Computed values

Calculations on the Al$_2$CuCoRu$_2$(101) surface in #123 (thickness t = 8.3 Å) with r2SCAN+rVV10 yield a near-Fermi-level density of states (DOS, window half-width ≈ 0.2 eV) of 0.974 states/eV per atom.

Calculations on the Sn$_6$Ru$_4$Ca(001) surface in #121 (thickness t = 14.7 Å) with DFT-PBEsol yield a near-Fermi-level density of states (DOS, window half-width ≈ 0.2 eV) of 0.746 states/eV per atom.

Calculations on the AgNiSc$_2$(110) surface in #123 (thickness t = 6.7 Å) with r2SCAN+rVV10 yield a near-Fermi-level density of states (DOS, window half-width ≈ 0.2 eV) of 0.717 states/eV per atom.

Calculations on the (101) surface of U3Si in I4/mcm (4.8 Å film) with DFT-r2SCAN yield a near-Fermi-level density of states (DOS, window half-width ≈ 0.2 eV) of 2.237 states/eV per atom.

With DFT-HSE06, we obtain for the Ir$_5$Ta(100) surface in #65 (thickness t = 3.9 Å) a near-Fermi-level density of states (DOS, window half-width ≈ 0.2 eV) of 0.873 states/eV per atom.

Calculations on PdNi2B in Cmcm with r2SCAN+rVV10 yield a near-Fermi-level density of states (DOS, window half-width ≈ 0.2 eV) of 0.605 states/eV per atom.

With DFT-HSE06, we obtain for the Co$_3$Rh(0001) surface in #194 (thickness t = 4.1 Å) (remark: doubtful: the cells may be in different spin or electronic states, so their differences needn't come from the stated change) a near-Fermi-level density of states (DOS, window half-width ≈ 0.2 eV) of 0.444 states/eV per atom, a spin polarization ratio near the Fermi energy of -39.54 % and a maximum spin magnetic moment on a single atom of 2.272 Bohr magnetons.

With LDA+SOC, we obtain for the (100) surface of Np2Ni2In in P4/mbm (3.5 Å film) (remark: not the ground state) a near-Fermi-level density of states (DOS, window half-width ≈ 0.2 eV) of 2.980 states/eV per atom, a maximum spin magnetic moment on a single atom of 3.452 Bohr magnetons and a maximum magnitude of the site-projected orbital moment of 4.081 Bohr magnetons.

With DFT-PBEsol, we obtain for YCuP in I41md a near-Fermi-level density of states (DOS, window half-width ≈ 0.2 eV) of 0.439 states/eV per atom, an isotropic shear modulus μ (Hill approximation) of 78.84 GPa, a Hill-averaged Young's modulus of 194.7 GPa, an elastic stiffness constant C$_{11}$ of 210.6 GPa, an elastic stiffness constant C$_{12}$ of 69.76 GPa and an elastic stiffness constant C$_{13}$ of 72.50 GPa.

Calculations on the (10-10) surface of Ti6AuAs2 in P-62m (12.1 Å film) with DFT-HSE06 yield a near-Fermi-level density of states (DOS, window half-width ≈ 0.2 eV) of 0.756 states/eV per atom.

With r2SCAN+D3(BJ)-ATM, we obtain for the NbTi$_2$CN$_2$(100) surface in #107 (thickness t = 7.6 Å) a near-Fermi-level density of states (DOS, window half-width ≈ 0.2 eV) of 0.392 states/eV per atom.

Calculations on a nanosheet of RuS (ruthenium monosulfide) in #129 (4 layers thick) with vdW-DF2 yield a near-Fermi-level density of states (DOS, window half-width ≈ 0.2 eV) of 0.335 states/eV per atom.

Calculations on the AgAu$_2$RhMg$_4$(11$\bar{2}$0) surface in #166 (thickness t = 11.3 Å) with DFT-HSE06 yield a near-Fermi-level density of states (DOS, window half-width ≈ 0.2 eV) of 0.317 states/eV per atom.

With HISS, we obtain for the (10-10) surface of Zr3PtNi2Zn3 in P-62m (6.0 Å film) a near-Fermi-level density of states (DOS, window half-width ≈ 0.2 eV) of 0.675 states/eV per atom.

Calculations on Mo$_2$TiHfN$_4$ in #12 with DFT (LDA) yield a near-Fermi-level density of states (DOS, window half-width ≈ 0.2 eV) of 0.429 states/eV per atom.

With rev-vdW-DF2, we obtain for the In$_2$IrLa(001) surface in #63 (thickness t = 16.3 Å) a near-Fermi-level density of states (DOS, window half-width ≈ 0.2 eV) of 0.587 states/eV per atom.